First-principles data

Task: estimate the DFT (PBEsol) result for Co3Mo3Nb (space group P-6m2, no. 187).
Answer: formation energy -0.1 eV/atom

Q: What does DFT (PBE) give for NaCdSb (space group Pnma)?
A: The formation energy is -0.3 eV/atom.

Q: What does hybrid DFT (HSE06) give for Lu2BiOF7 (space group P1)?
A: The formation energy is -3.5 eV/atom.

Task: estimate the DFT (PBE) result for potassium tetrachloroborate (KBCl4) (space group Ama2, no. 40).
Answer: formation energy -1.4 eV/atom

Q: What does DFT (r2SCAN) give for CoHf5Si4 (space group P4/mnc, no. 128)?
A: The formation energy is -0.7 eV/atom.

Q: What does r2SCAN+U give for Pa2CoO6 (space group C2/m, no. 12)?
A: The formation energy is -3.4 eV/atom.

Q: What does DFT (r2SCAN) give for RuCsO3 (space group P63/mmc, no. 194)?
A: The formation energy is -1.3 eV/atom.

Q: What does DFT (PBE) give for Os4EuB4 (space group P42/n, no. 86)?
A: The formation energy is -0.3 eV/atom.